Calculated properties

transition-state theory on HSE06-D3(BJ)//r2SCAN+rVV10 with a CCSD(T) cluster correction run on α-cristobalite SiO2(101) with 4.9 single silanols per nm², etch step (*O)SiF(CH3)2 + HF(g) → *OH + SiF2(CH3)2(g) (HF breaking the last Si-O back bond), 1.63 nm² cell (remark: r2SCAN+rVV10 missed its lab check on barriers) finished: log10 of the rate of crossing the barrier in s⁻¹ (from the gas at 1 Torr, per free site, 25 °C) = -10.6, log10 of the rate of crossing the barrier in s⁻¹ (from the gas at 1 Torr, per free site, 250 °C) = -5.0, log10 of the rate of crossing the barrier in s⁻¹ (from the gas at 1 Torr, per free site, 600 °C) = -1.9, log10 of the rate constant of crossing the barrier in s⁻¹ (from the adsorbed state, 25 °C) = -9.8, log10 of the rate constant of crossing the barrier in s⁻¹ (from the adsorbed state, 250 °C) = 0.0, log10 of the rate constant of crossing the barrier in s⁻¹ (from the adsorbed state, 600 °C) = 5.3